Computed values

Compound, System, Theory, Remark, Shortest bond length between an O atom of the adsorbate and an Hf atom of the surface [angstrom], Maximum adsorption-induced Mo–C bond length change [angstrom], Maximum adsorption-induced C–O bond length change [angstrom]
Mo(CO)6 adsorbed on amorphous HfO2 with 6.7 F per nm², "not dissociated, surface concentration 0.84E14 cm-2", r2SCAN+rVV10, "one small patch, and a learned potential made the glass; the surface is metastable, as it has a lower form", 2.38, -0.057, 0.019